Computed values

| formula | system | theory | remark | result |
|---|---|---|---|---|
| amorphous In-Ga-Zn oxide (In:Ga:Zn = 1:4:1) | In atom (bonded to 5 O; 3.67 Å from the defect) at an O vacancy holding one H (charge +1; as H on metal; the missing O was bonded to 3 Ga; nearest metals Ga at 1.8 Å, Ga at 2.0 Å, Ga at 2.5 Å, Ga at 3.4 Å and In at 3.6 Å) | DFT (r2SCAN) | such values missed their lab check, which had only other elements; a learned potential made the glass | ¹¹⁵In quadrupolar coupling constant C_Q -304 MHz; asymmetry parameter of the nuclear quadrupole interaction 0.41 |
| amorphous In-Zn-O with In:Zn = 5:1 | In atom (bonded to 6 O; 3.97 Å from the defect) at interstitial H (charge -1; as H on metal; nearest metals In at 1.8 Å, In at 2.3 Å, In at 2.5 Å, In at 3.1 Å and In at 3.1 Å) | HSE06 on r2SCAN geometries | such values missed their lab check, which had only other elements; a learned potential made the glass; usually not the lowest form at this charge; includes a lasting rearrangement of the glass | ¹¹⁵In quadrupolar coupling constant C_Q 327 MHz |
| amorphous InGaZnO4 cooled from the melt at 3 K/ps | In atom (bonded to 4 O and 1 H; to 5 O without the defect; 1.94 Å from the defect) at interstitial H (charge -1; as H on metal; nearest metals Ga at 1.8 Å, In at 1.9 Å, Ga at 2.6 Å, In at 2.8 Å and Zn at 3.5 Å) | HSE06 on r2SCAN geometries | such values missed their lab check, which had only other elements; a learned potential made the glass; usually not the lowest form at this charge; includes a lasting rearrangement of the glass | ¹¹⁵In quadrupolar coupling constant C_Q 232 MHz |
| amorphous In-Zn-O with In:Zn = 1:2 | In atom (bonded to 5 O; to 6 O without the defect; 2.43 Å from the defect) at an O vacancy (charge +2; the missing O was bonded to 2 In and 2 Zn; nearest metals Zn at 2.1 Å, Zn at 2.3 Å, In at 2.4 Å, In at 2.4 Å and Zn at 2.8 Å) | DFT (r2SCAN) | such values missed their lab check, which had only other elements; a learned potential made the glass; includes a lasting rearrangement of the glass | ¹¹⁵In quadrupolar coupling constant C_Q 184 MHz; asymmetry parameter of the nuclear quadrupole interaction 0.60 |
| amorphous In-Zn-O with In:Zn = 1:3 | In atom (bonded to 5 O; 3.71 Å from the defect) at an O vacancy (charge +2; the missing O was bonded to 1 In and 3 Zn; nearest metals Zn at 2.2 Å, Zn at 2.2 Å, In at 2.6 Å, Zn at 2.6 Å and Zn at 3.5 Å) | LAK on r2SCAN geometries | such values missed their lab check, which had only other elements; a learned potential made the glass | ¹¹⁵In quadrupolar coupling constant C_Q 162 MHz |
| amorphous In-Ga oxide (In:Ga = 1:5) | In atom (with a share of the trapped electrons; neighbours O at 2.14, 2.31, 2.38, 2.38 and 2.39 Å; nearest metal Ga at 2.66 Å; 1.99 Å from the defect) at an O vacancy (charge 0; the missing O was bonded to 1 In and 2 Ga; nearest metals Ga at 1.4 Å, In at 2.0 Å, Ga at 2.7 Å, Ga at 2.9 Å and Ga at 3.3 Å) | LAK on r2SCAN geometries | such values missed their lab check, which had only other elements; a learned potential made the glass | ¹¹⁵In quadrupolar coupling constant C_Q -404 MHz; asymmetry parameter of the nuclear quadrupole interaction 0.19 |
| amorphous In-Ga-O with In:Ga = 1:1 | In atom (bonded to 4 O; to 5 O without the defect; 3.87 Å from the defect) at an O vacancy (charge +2; the missing O was bonded to 1 In and 2 Ga; nearest metals Ga at 2.1 Å, In at 2.3 Å, Ga at 2.4 Å, Ga at 3.0 Å and In at 3.5 Å) | HSE06 on r2SCAN geometries | such values missed their lab check, which had only other elements; a learned potential made the glass | ¹¹⁵In quadrupolar coupling constant C_Q 328 MHz |
| amorphous In-Ga-O with In:Ga = 3:1 | In atom (bonded to 5 O and 1 H; to 6 O without the defect; 1.92 Å from the defect) at an O vacancy holding two H (charge 0; as two H on metals; the missing O was bonded to 4 In; nearest metals In at 2.2 Å, In at 2.2 Å, In at 2.2 Å, In at 2.4 Å and In at 3.7 Å) | LAK on r2SCAN geometries | such values missed their lab check, which had only other elements; a learned potential made the glass; the sign means little, as η is near 1 | ¹¹⁵In quadrupolar coupling constant C_Q -192 MHz |